Simulation summary

formula  space group  system  theory  minimum vertical separation between the two lowest conduction bands near the CBM (HSE06, up to 5 eV) [eV]
SrSi2O5  Cmce  -  HSE06  0.62
MgZrO3  R3c  -  HSE06  0.03
orthorhombic zinc silicon nitride  -  -  HSE06  1.92
CuTaO3  Cmcm  -  HSE06  0.15
6H-silicon carbide  P63mc  -  HSE06  0.00
Ba4Nb2O9  P63/m  -  HSE06  0.01
SrAlSiN3  P21  -  HSE06  0.22
CuCd2GaTe4 (copper cadmium gallium telluride)  I-4  carriers: electrons  HSE06  1.39
BaCaTi2O6 (barium calcium titanium oxide)  P4/mmm  -  HSE06  0.00
Be1 N4 Si2 Zn1  I-4  -  HSE06  1.20
Sr2PdO3 (strontium palladium oxide)  Immm  -  HSE06  2.57
LuInO3 (lutetium indium oxide)  P63cm  -  HSE06  1.05